DFT results

trigonal Sm2O2S (0001) covered by cubic ScPt (111); r²SCAN+rVV10; closest atomic contact across the interface: 2.04 Å; interface dipole barrier: 1.52 eV
orthorhombic HfGeTe4 (010) covered by 1T-PdTe2 (0001); r²SCAN+rVV10; closest atomic contact across the interface: 3.34 Å; interface dipole barrier: 0.227 eV
orthorhombic Rb2PtS2 (011) covered by cubic TiN (100); r²SCAN+rVV10; closest atomic contact across the interface: 2.90 Å; interface dipole barrier: 1.40 eV
rhombohedral CaGa2As2 (11-20) covered by δ-NbN (100); r²SCAN+rVV10; closest atomic contact across the interface: 2.62 Å; interface dipole barrier: -0.542 eV
rhombohedral MgAl2Se4 (0001) covered by fcc Au (111), lattice match 2; r²SCAN+rVV10; closest atomic contact across the interface: 3.08 Å; interface dipole barrier: 0.947 eV
cubic SrSe (100) covered by tetragonal TaMoN (001); r²SCAN+rVV10; closest atomic contact across the interface: 2.97 Å; interface dipole barrier: 0.745 eV
tetragonal AgYTe2 (100) covered by B2 HoMg (100); r²SCAN+rVV10; closest atomic contact across the interface: 2.89 Å; interface dipole barrier: -1.66 eV
orthorhombic PtO2 (110) covered by rhombohedral Bi3Se4 (0001); r²SCAN+rVV10; closest atomic contact across the interface: 2.13 Å; interface dipole barrier: -2.17 eV